Simulation summary

r²SCAN gives CuAuZn4 [No. 12] a field gradient Vzz (Cu) of -1.90 ×10²¹ V/m², a field gradient's asymmetry (Cu) of 0.86, a quadrupole coupling size (Cu) of 10.1 MHz and a highest NQR line (Cu) of 5.65 MHz.